Calculations on Ta5W6Mo (Immm) with DFT (PBEsol) yield a lowest ω_opt(Γ) (< 0 if imaginary) of 120.2 cm^-1.
With HSE06+D3, we obtain for ordered W0.5Mo0.5SeTe (C2/m) a unit cell dimension a of 27.83 Å, a cell length b of 3.376 Å, a c of 5.849 Å, a crystallographic density Dx of 8.568 g/cm³, a mean NN distance of 2.575 Å and a lattice parameter β (conventional cell) of 102.1 degrees.
Calculations on the (100) surface of RbMgSb (P4/nmm) (7.3 Å film) with HSE06 hybrid DFT yield an electron affinity (EA) of 2.6 eV.
With r2SCAN meta-GGA, we obtain for the neutral point defect V_{Ba} (site 2 of 2) in Ba3CaIr2O9 (P-3m1) (30-site supercell) (remark: doubtful) an electronic DOS in a window of about ±0.4 eV centered on the Fermi energy of 0.312 states/eV per atom, a spin polarisation near the Fermi level of -42.38 %, a net magnetic moment of the simulation cell (spin only) of 4 Bohr magnetons and a maximum atom-resolved spin moment of 1.034 Bohr magnetons.
With HSE06 hybrid DFT, we obtain for the (010) ordered Mg0.2Cd0.2Zn0.6Te surface (Cm) (4.4 Å thin film) a mean NN distance of 2.616 Å, a film thickness measured between the outermost atomic centers of 2.993 Å and a min. internuclear distance of 2.573 Å.
With HSE06 hybrid DFT, we obtain for the point defect Sn_{Ga} (site 2 of 4) in Sr3Ga8 (C2/m) (1 out of 24) a substitutional energy of -0.1 eV.
With DFT (PBEsol), we obtain for C substituting for N in Zn2GeSiN4 (I-42m) (1 in 16) (remark: doubtful: the k-mesh, or the interpolation on it, may be too coarse) a calculated maximum gap around the Fermi energy of 1.121 eV and a calculated HOMO-LUMO gap of 0.000 eV.
Calculations on the neutral point defect Te_{Se} (next to 3 Mo) in a sheet of WMo2Se3Te3 (27-site supercell) with sX-LDA (remark: doubtful) yield a valence band maximum below the vacuum level of 5.2 eV.
With r2SCAN+D3(BJ)-ATM, we obtain for the neutral point defect Hf_{i} in Hf4GeC2S (P-6m2) (32-site supercell) an electronic DOS in a window of about ±0.4 eV centered on the Fermi energy of 0.331 states/eV per atom.
Calculations on Tl2HgSe2 (Pbam) with DFT (PBEsol) yield an electron band mass of 0.28 m₀.
With r2SCAN meta-GGA, we obtain for the (10-11) surface of Pd2CuIn4 (R-3m) (7.3 Å film) a surface formation energy of 0.8 J/m².
With MS1, we obtain for the (110) surface of Ti3Rh2Pd (P4/mmm) (4.1 Å film) an electronic DOS in a window of about ±0.2 eV centered on the Fermi energy of 1.079 states/eV per atom.